{"formula": "monoclinic Mn2ReFeB4", "sg": "Pm, no. 6", "xc": "r2SCAN meta-GGA", "mean distance from Mn to its 7 nearest neighbours [Å]": 2.237, "mean distance from Re to its 7 nearest neighbours [Å]": 2.253}